Q: What does GGA-PBEsol give for cubic Ca6HfSe2S6 (No. 225)?
A: The conduction-band effective mass is 0.52 m_0.

Task: estimate the MS1 result for tetragonal magnesium molybdenum oxide MgMoO4 (No. 141).
Answer: conduction-band effective mass 1.58 m_0

Q: What does GGA-PBEsol give for monoclinic potassium lanthanum ruthenium oxide KLa2RuO6 (No. 12) (remark: not the ground state)?
A: The conduction-band effective mass is 1.07 m_0.

Task: estimate the r²SCAN result for Ga6ScAlO12 (R-3).
Answer: conduction-band effective mass 0.30 m_0